Computed values

## reaction MoO2Br2(g) + 5 SiH2I2(g) → MoSi2(s) + SiBr2(g) + 2 SiO(g) + 5 H2(g) + 10 I(g)
RPBE//rev-vdW-DF2 results
remark: this method missed its lab check, putting depositions too far uphill
ΔE_elec of reaction: 18.53 eV
reaction Gibbs energy at 200 °C with all gaseous species at partial pressures of 1 bar: 12.25 eV
reaction Gibbs energy at 300 °C with all gaseous species at partial pressures of 1 bar: 10.98 eV
reaction Gibbs energy at 400 °C with all gaseous species at partial pressures of 1 bar: 9.72 eV

## gaseous Ru(OMe)3, name: trimethoxoruthenium
r²SCAN-D4//ωB97X-D3(BJ) results
remark: not checked against measurements; a ground state's spin is unsure
adiabatic electron affinity: 1.11 eV
first VDE of the corresponding monoanion: 1.56 eV